[PET-OMAD-S (machine-learned potential)] hexagonal Na3Sb, -0.75% biaxial strain in the (0001) plane (remark: without LO-TO splitting): highest zone-center phonon frequency = 198 cm⁻¹
[PET-OMat-S (machine-learned potential)] tetragonal Fe2CoNi intermetallic (P4/mmm) (remark: doubtful: it relaxed to a cell whose proportions differ from the given one's by over 8%; without LO-TO splitting): highest zone-center phonon frequency = 293 cm⁻¹
[MACE-MPA-0 (machine-learned potential)] indium gallium selenide (InGaSe2), free-standing 2D crystal, +1.5% biaxial strain in its plane (remark: without LO-TO splitting): highest zone-center phonon frequency = 243 cm⁻¹
[PET-MAD-S 1.6 (machine-learned potential)] orthorhombic As1 Cd3 P1 (Cmme) (remark: without LO-TO splitting): highest zone-center phonon frequency = 260 cm⁻¹